Calculated properties

With r2SCAN, we obtain for ZnLa4 [I4/mmm] a mean Bader atomic volume of lanthanum of 34.8 Å^3 and a mean Bader atomic volume of zinc of 29.1 Å^3.
With r2SCAN, we obtain for Al2Pt3Y [P63/mmc] a Pt–Al nearest-neighbor distance of 2.54 Å and an Y–Pt nearest-neighbor distance of 2.96 Å.
Calculations on La6PtTe5 [C2/m] with r2SCAN+rVV10 yield a worst-axis ρ0λ of 72.8 ×10⁻¹⁶ Ω m².
Calculations on La2Cs2TeS3 [P3m1] with r2SCAN+rVV10 yield a La–S nearest-neighbor distance of 2.92 Å, a La–Te nearest-neighbor distance of 3.20 Å and a Cs–S nearest-neighbor distance of 3.53 Å.